## Cd3Hg2S4Se [I-4m2], (100) surface, 4.2 Å film
r2SCAN results
surface energy per unit area: 0.3 J m⁻²

## Pt4Pd4Bi [I4/mmm], neutral Bi-on-Pd antisite, 27-atom cell, from the pure elements
r2SCAN+SOC results
remark: doubtful: it includes the strain energy of another functional's geometry
defect formation enthalpy ΔH_f: 1.0 eV

## Au3Ag2In [P-6m2], (11-20) surface plane, film thickness 8.9 Å
HSE12s results
electronic density of states near the Fermi level (within about 0.2 eV): 0.306 states/eV per atom

## Cs2CuAuBr6 [I4/mmm], (100) surface plane, film thickness 7.5 Å
HISS+SOC results
computed minimum direct band gap: 2.457 eV